AbA/CaC/AcA/CbC-stacked 4-layer WSe$_{2}$, stacking written from the bottom layer up, anion sites capitalized; rev-vdW-DF2 (remark: not checked against measurements); atom-averaged electrostatic potential of layer 2 minus that of layer 1 (counting from the bottom) 61.3 mV; atom-averaged electrostatic potential of layer 3 minus that of layer 2 (counting from the bottom) 0.0 mV; atom-averaged electrostatic potential of layer 4 minus that of layer 3 (counting from the bottom) -61.3 mV
3L MoS$_{2}$ (AbA/BcB/AbA), stacking written from the bottom layer up, anion sites capitalized; r2SCAN+rVV10 (remark: not checked against measurements); atom-averaged electrostatic potential of layer 2 minus that of layer 1 (counting from the bottom) -45.8 mV; interlayer electron transfer from layer 1 up to layer 2 1.69 ×10¹² cm⁻²; atom-averaged electrostatic potential of layer 3 minus that of layer 2 (counting from the bottom) 45.8 mV; interlayer electron transfer from layer 2 up to layer 3 -1.69 ×10¹² cm⁻²
WS$_{2}$ (4 ML, layer sequence AbA BcB CbC BaB), stacking written from the bottom layer up, anion sites capitalized; optB86b-vdW (remark: not checked against measurements); atom-averaged electrostatic potential of layer 2 minus that of layer 1 (counting from the bottom) -49.8 mV; atom-averaged electrostatic potential of layer 3 minus that of layer 2 (counting from the bottom) -0.6 mV; atom-averaged electrostatic potential of layer 4 minus that of layer 3 (counting from the bottom) -63.8 mV
5-layer stack of BN in Ab Ca Ac Ca Ac stacking, stacking written from the bottom layer up, anion sites capitalized; HSE06 on r2SCAN+rVV10 geometries (remark: not checked against measurements); atom-averaged electrostatic potential of layer 2 minus that of layer 1 (counting from the bottom) -89.0 mV; atom-averaged electrostatic potential of layer 3 minus that of layer 2 (counting from the bottom) -0.6 mV; atom-averaged electrostatic potential of layer 4 minus that of layer 3 (counting from the bottom) -0.7 mV; atom-averaged electrostatic potential of layer 5 minus that of layer 4 (counting from the bottom) -22.2 mV
a 4-layer stack of H-MoTe2 in AbA BaB AcA CaC stacking, sites lettered from the bottom, anions in capitals; LDA (remark: not checked against measurements); atom-averaged electrostatic potential of layer 2 minus that of layer 1 (counting from the bottom) 10.5 mV; atom-averaged electrostatic potential of layer 3 minus that of layer 2 (counting from the bottom) -64.0 mV; atom-averaged electrostatic potential of layer 4 minus that of layer 3 (counting from the bottom) -15.5 mV